First-principles data

| compound | symmetry | system | method | remark | result |
|---|---|---|---|---|---|
| HfN2SiZr4 | P-6m2 | (0001) plane strained biaxially by +2.4%, remaining dimensions unchanged | MACE-MPA-0 (machine-learned potential) | - | energy relative to the unstrained cell 19.72 meV/atom; mean in-plane stress, positive in tension 7.661 GPa |
| Sr2Rh2GeSi | P4mm | -3% biaxial strain in the (001) plane | GGA-PBEsol | doubtful | energy relative to the unstrained cell 17.91 meV/atom |
| Al4GaN2P3 | I-4m2 | under uniaxial strain of +1% in the [001] direction | GGA-PBEsol | - | energy relative to the unstrained cell 0.320 meV/atom; uniaxial stress, positive in tension 0.708 GPa |
| Cs2F6Pt | P-3m1 | [1-100], [11-20] shear strain component = +1.5% | r2SCAN meta-GGA | - | energy relative to the unstrained cell 0.182 meV/atom; shear stress 0.210 GPa |
| monoclinic Ga2S3 | Cc | +1.2% biaxial strain in the (001) plane | r2SCAN meta-GGA | - | energy relative to the unstrained cell 1.101 meV/atom; mean in-plane stress, positive in tension 0.842 GPa |
| CaI6KNaSr | R3 | +2% strain along [11-20], no Poisson relaxation | SevenNet-l3i5 (machine-learned potential) | - | energy relative to the unstrained cell 1.029 meV/atom; uniaxial stress, positive in tension 0.359 GPa |
| C7H8O2Te | P-1 | under uniaxial strain of +1.5% in the [010] direction | rVV10 | - | energy relative to the unstrained cell 0.156 meV/atom; uniaxial stress, positive in tension 0.298 GPa |
| MnTiW | I4mm | biaxially strained by +2% in the (110) plane | SevenNet-0 (machine-learned potential) | - | energy relative to the unstrained cell 7.232 meV/atom; mean in-plane stress, positive in tension 3.598 GPa |
| Mo2S2SeTe | - | 2D slab, ε_biax = +1.6% in plane | DFT-LDA | - | energy relative to the unstrained cell 6.386 meV/atom; mean in-plane stress, positive in tension 2.260 N/m |
| Al3Co6Hf2Mo | P4/mmm | biaxially strained by +2.4% in the (001) plane | MACE-MPA-0 (machine-learned potential) | doubtful: it relaxed to a cell whose proportions differ from the given one's by over 8% | energy relative to the unstrained cell 5.876 meV/atom; mean in-plane stress, positive in tension 2.364 GPa |
| AsIn4PSb2 | I-4 | [001], [110] shear strain component = +1.5% | GGA-PBEsol | - | energy relative to the unstrained cell 0.666 meV/atom; shear stress 0.473 GPa |
| RuAl2 | I4/mmm | +2% uniaxial strain along [110] | r2SCAN meta-GGA | - | energy relative to the unstrained cell 5.148 meV/atom; uniaxial stress, positive in tension 6.023 GPa |
| BaSrRu2O6 | Imm2 | -0.75% uniaxial strain along [001] | PET-OMat-S (machine-learned potential) | - | energy relative to the unstrained cell 0.443 meV/atom; uniaxial stress, positive in tension -1.460 GPa |
| CSi4 | Imm2 | +4.5% biaxial strain in the (001) plane | GGA-PBEsol | - | energy relative to the unstrained cell 37.83 meV/atom; mean in-plane stress, positive in tension 8.440 GPa |
| LaPdZn | Pnma | under uniaxial strain of -1% in the [001] direction | SevenNet-l3i5 (machine-learned potential) | - | energy relative to the unstrained cell 0.246 meV/atom; uniaxial stress, positive in tension -0.347 GPa |
| MoS3TeW | - | 2D slab, ε_biax = +0.8% in plane | PET-OMAD-S+D3(BJ) (machine-learned potential) | - | energy relative to the unstrained cell 1.798 meV/atom; mean in-plane stress, positive in tension 1.216 N/m |
| PbSe3Sn2 | Immm | (001) plane strained biaxially by +2.25%, remaining dimensions unchanged | r2SCAN meta-GGA | - | energy relative to the unstrained cell 9.869 meV/atom; mean in-plane stress, positive in tension 2.401 GPa |
| Cu2HgS2Te2Zr | C2 | under uniaxial strain of -1.5% in the [001] direction | r2SCAN meta-GGA | - | energy relative to the unstrained cell 0.507 meV/atom; uniaxial stress, positive in tension -0.405 GPa |
| Fe4PtNi | P6/mmm | -1% biaxial strain in the (0001) plane | PET-OMat-S (machine-learned potential) | - | energy relative to the unstrained cell 4.860 meV/atom; mean in-plane stress, positive in tension -6.872 GPa |
| AlGaIn2N4 | Amm2 | under uniaxial strain of -1% in the [100] direction | PET-OMat-S+D3(BJ) (machine-learned potential) | - | energy relative to the unstrained cell 0.876 meV/atom; uniaxial stress, positive in tension -2.155 GPa |
| Ga3Ge2O14Sr3Ta | P321 | biaxially strained by +2% in the (0001) plane | GGA-PBEsol | - | energy relative to the unstrained cell 4.981 meV/atom; mean in-plane stress, positive in tension 2.890 GPa |
| Br3FH2Sc2 | P3m1 | [11-20], [0001] shear strain component = +6.75% | BEEF-vdW | - | energy relative to the unstrained cell 0.779 meV/atom; shear stress 0.176 GPa |
| CSi5 | C222 | (010) plane strained biaxially by +4.5%, remaining dimensions unchanged | PET-OMat-S (machine-learned potential) | - | energy relative to the unstrained cell 47.13 meV/atom; mean in-plane stress, positive in tension 9.331 GPa |
| wurtzite InN | P63mc | biaxially strained by +0.75% in the (0001) plane | DFT-LDA | - | energy relative to the unstrained cell 1.461 meV/atom; mean in-plane stress, positive in tension 1.935 GPa |
| Ge3SeTe2 | Pmmn | biaxially strained by +2% in the (100) plane | GGA-PBEsol | - | energy relative to the unstrained cell 5.696 meV/atom; mean in-plane stress, positive in tension 1.895 GPa |
| Li2BaSiO4 | I-42m | -2% biaxial strain in the (100) plane | rigid-ion Morse (force field) | - | energy relative to the unstrained cell 3.985 meV/atom; mean in-plane stress, positive in tension -2.711 GPa |
| Sr3LaRuZnO8 | Amm2 | +1.6% biaxial strain in the (100) plane | MACE-MPA-0+D3(BJ) (machine-learned potential) | - | energy relative to the unstrained cell 4.106 meV/atom; mean in-plane stress, positive in tension 2.847 GPa |
| Bi5La6Sb | C2/m | under uniaxial strain of +1.5% in the [100] direction | MACE-MPA-0 (machine-learned potential) | - | energy relative to the unstrained cell 1.738 meV/atom; uniaxial stress, positive in tension 1.010 GPa |
| C12H4I4O2S4 | P-1 | biaxially strained by -1% in the (100) plane | rVV10 | - | energy relative to the unstrained cell 0.405 meV/atom; mean in-plane stress, positive in tension -0.347 GPa |
| N2NbTa | P-3m1 | biaxially strained by +0.75% in the (11-20) plane | PET-OMat-S (machine-learned potential) | - | energy relative to the unstrained cell 2.439 meV/atom; mean in-plane stress, positive in tension 4.726 GPa |
| B4RuU | Cmmm | +3% strain along [001], no Poisson relaxation | MACE-MPA-0 (machine-learned potential) | - | energy relative to the unstrained cell 12.76 meV/atom; uniaxial stress, positive in tension 13.78 GPa |
| W3Pb | Pm-3n | +1.5% biaxial strain in the (111) plane | EAM (force field) | - | energy relative to the unstrained cell 9.483 meV/atom; mean in-plane stress, positive in tension 5.099 GPa |